Calculated properties

- Sn3Pb3STe5 (space group No. 8), -2.4% biaxial strain parallel to (001): PBEsol atomic volume 29.8 Å³/atom
- BaCaTaNbO6 (space group No. 216), +1% uniaxial deformation along [001]: HISS+SOC atomic volume 13.1 Å³/atom
- Ni4Zn5 (space group No. 139): r²SCAN atomic volume 12.0 Å³/atom
- CaLi2Al (space group No. 194): PBEsol atomic volume 22.0 Å³/atom
- Zr3NbAl2C2 (space group No. 156): r²SCAN atomic volume 16.6 Å³/atom
- Ru2Si (space group P-62m): MACE-MPA-0 (machine-learned potential) atomic volume 13.0 Å³/atom
- RbY2TlSe4 (space group P-6m2): PBEsol atomic volume 28.7 Å³/atom
- HoFe3B2 (space group No. 191): LDA+U (remark: doubtful: the cell isn't fully relaxed) atomic volume 10.4 Å³/atom